Compound & Space group & Case & Theory & Remark & Valence band maximum below the vacuum level [eV] \\
\hline
AlB2LuO6(10-14) slab & R-3 & - & r2SCAN & - & 7.03 \\
MnO6Sn2(310) slab & Pbcn & - & r2SCAN+U & - & 7.34 \\
ordered Mg0.5Zn0.5S(110) slab & Pna21 & - & r2SCAN+rVV10 & - & 6.74 \\
ordered Hg0.5Cd0.5O(11-1) slab & C2/m & - & r2SCAN & - & 5.33 \\
O10Sn3Ti2(010) slab & Cmm2 & - & r2SCAN & - & 7.80 \\
Ga4SnO8 & C2/m & (20-1) surface & r2SCAN & - & 8.06 \\
BiMoO4(-111) slab & P-1 & - & r2SCAN & - & 4.80 \\
KLaSe2 & R-3m & (10-14) surface & r2SCAN & - & 4.91 \\
As3Ba3OTa(001) slab & Pnma & - & r2SCAN+rVV10 & - & 3.41 \\
MgCo2Mn2O8 & Imm2 & (110) surface & r2SCAN & - & 5.88 \\
hexagonal lanthanum oxysulfide(01-11) slab & - & - & r2SCAN & - & 4.99 \\
BiO4Sc(100) slab & I41md & - & r2SCAN & - & 7.43 \\
MgSnSb2 & I-42d & (110) surface & r2SCAN+rVV10 & - & 5.06 \\
Te2BrCl & C2/m & (001) surface & r2SCAN+rVV10 & - & 6.76 \\
monoclinic K1.5Na0.5CrO4(310) slab & - & spin-paired calculation & r2SCAN & - & 6.71 \\
Ruddlesden-Popper barium orthostannate(001) slab & I4/mmm & - & r2SCAN & - & 3.84 \\
alpha-calcium pentafluoroaluminate(11-2) slab & - & - & r2SCAN & - & 8.84 \\
AlNOZn(010) slab & Pca21 & - & r2SCAN+rVV10 & - & 5.81 \\
Sn3SiO8 & Immm & (001) surface & r2SCAN & - & 7.53 \\
CaO5Te2(100) slab & P21/c & - & r2SCAN & - & 6.97 \\
tetragonal lanthanum fluoride selenide(001) slab & - & - & r2SCAN & - & 6.41 \\
KO3RbSn2(0001) slab & R-3m & - & r2SCAN+rVV10 & - & 2.81 \\
ordered Mg0.5Hg0.25Cd0.25S(102) slab & I-42m & - & r2SCAN+rVV10 & - & 6.44 \\
DyKTe2(10-14) slab & R-3m & - & r2SCAN & 4f levels left out & 4.76 \\
C-type iron(III) metaphosphate(010) slab & - & - & r2SCAN+U & - & 7.83 \\
F4NiSn(001) slab & P-1 & - & r2SCAN+U & - & 6.08 \\
ZrSnO4 & Cmmm & (100) surface & r2SCAN & - & 7.68 \\
Be2CaN2(001) slab & I4/mcm & - & r2SCAN & - & 2.01 \\
ordered CdTe0.75S0.25(114) slab & P-4m2 & - & r2SCAN+rVV10 & - & 5.64 \\
Rb2WO4 & C2/m & (001) surface & r2SCAN+rVV10 & - & 6.66 \\
BeCaTe2(102) slab & I-42d & - & r2SCAN & - & 5.24 \\
BaMg2N4U(010) slab & Fmm2 & - & r2SCAN & - & 3.42 \\